Computed values

[HSE06] ZrO2 (zirconium dioxide) (space group Pca21, No. 29), interstitial Ni (remark: a lower state may be missing; this method missed its lab check on levels): emission FWHM at 300 K for hole capture in charge state +1 = 0.73 eV
[DD-RSH-CAM] rhombohedral yttrium oxyfluoride (space group R-3m, No. 166), interstitial Mo (remark: a lower state may be missing; this method missed its lab check on levels): PL FWHM (300 K, electron capture, initial charge +3) = 0.66 eV
[HSE06] rutile magnesium fluoride, Hf-on-Mg substitution: emission FWHM at 300 K for hole capture in charge state +1 = 0.82 eV
[DD-RSH-CAM] wurtzite aluminum nitride, interstitial O (remark: a lower state may be missing; this method missed its lab check on levels): PL FWHM (300 K, electron capture, initial charge +1) = 0.84 eV
[DD-RSH-CAM] Al7InN8 (space group Cm, No. 8), Mo-on-In substitution, chemically ordered alloy: PL FWHM (300 K, electron capture, initial charge +2) = 0.67 eV
[DD-RSH-CAM] ZnInGaO4 (indium gallium zinc oxide) (space group R3m, No. 160), Y-on-In substitution (remark: not converged with the cell's size; the carriers may be the host's own; a charge may not be stable): PL FWHM (300 K, electron capture, initial charge +1) = 0.68 eV
[DD-RSH-CAM] wurtzite cadmium sulphide (space group P63mc, No. 186), Ti-on-Cd substitution (remark: this method missed its lab check on levels): PL FWHM (300 K, electron capture, initial charge +2) = 0.47 eV
[HSE06] anatase titanium dioxide, Fe-on-Ti substitution (remark: a charge may not be stable; this method missed its lab check on levels): PL FWHM (300 K, electron capture, initial charge 0) = 0.75 eV
[HSE06] Si2CN4 (silicon carbodiimide nitride) (space group Aea2, No. 41), S-on-N substitution, at the 8b Wyckoff position with 1 C nearest neighbours, average distance 1.21 Å (remark: this method missed its lab check on levels): PL FWHM (300 K, electron capture, initial charge +1) = 0.94 eV
[HSE06] 4H-SiC (space group P63mc), In on C's site, on the 2b site with 4 Si neighbours at a mean 1.88 Å (remark: not checked against measurements): emission FWHM at 300 K for hole capture in charge state -1 = 0.41 eV
[HSE06] HfZrO4 (HZO) (space group Cmmm, No. 65), W-on-Hf substitution: emission FWHM at 300 K for hole capture in charge state +1 = 0.72 eV
[DD-RSH-CAM] alpha-beryllium oxide, interstitial Ni (remark: a lower state may be missing; this method missed its lab check on levels): emission FWHM at 300 K for hole capture in charge state +1 = 0.98 eV